Simulation summary

compound  space group  system  theory  result
Si3GeAs4O2  P1  -  PBE+D3  formation energy -0.6 eV per atom
Nb2C  P-3m1  B_C center, 1 in every 9 substituted  PET-MAD-S 1.6 (machine-learned potential)  substitution energy 0.4 eV
MgHg4S5  I-4m2  (100) surface, 6.2 Å film  DFT-PBEsol  surface energy 0.3 J/m²
Ga2AlAs2Sb  I-4m2  -  DFT-HSE06  calculated smallest direct gap 0.911 eV